Simulation summary

Within PBEsol, ScZr2Au6 [C2/m] is found to have a lowest optical phonon at the zone centre (negative if imaginary) of 33.32 cm⁻¹. Ni substituting for Fe in NbFeRh6 [P4/mmm] (1 in 4) was studied in PBEsol, where its density of states within about 0.4 eV of the Fermi level equals 0.963 states/eV per atom, its spin polarisation near the Fermi level equals 5.33 %, its net spin moment of the cell equals 10.95 μB and its largest spin moment on one atom equals 3.026 μB. Within r2SCAN+D3(BJ)+SOC, the neutral B interstitial (B<sub>i</sub>) in RuIr<sub>6</sub>Ga [P4/mmm, no. 123] (32-atom host supercell, chemical potentials taken from the elemental phases) is found to have a formation energy of 0.6 eV. A Br dopant on a Cl site (Br<sub>Cl</sub>) in Fr<sub>2</sub>NaTlCl<sub>6</sub> [Fm-3m, no. 225] (16.7% Br substitution) was studied in AM05+SOC, where its theoretical gap between filled and empty levels equals 1.497 eV. Within SCAN, the (110) surface plane of beta-cristobalite-type GeO<sub>2</sub> [I-42d, no. 122] (d<sub>slab</sub> = 7.2 Å) is found to have an electron affinity of 5.6 eV. A Ge dopant on a Sb site (Ge<sub>Sb</sub>) in K<sub>2</sub>AuSb [Cmcm, no. 63] (1 of 8 replaced) was studied in DD-r2SCANH (remark: doubtful), where its theoretical widest gap near the Fermi level equals 1.219 eV. Within HSE06, Ti<sub>8</sub>C<sub>2</sub>N<sub>3</sub> [C2/m, no. 12] is found to have a density of states within about 0.4 eV of the Fermi level of 0.392 states/eV per atom. An Ir dopant on a Cr site (Ir<sub>Cr</sub>) in rock-salt CrN [Fm-3m, no. 225] (1 of 16 replaced) was studied in HSE06 (remark: not the ground state), where its substitution energy equals 3.0 eV.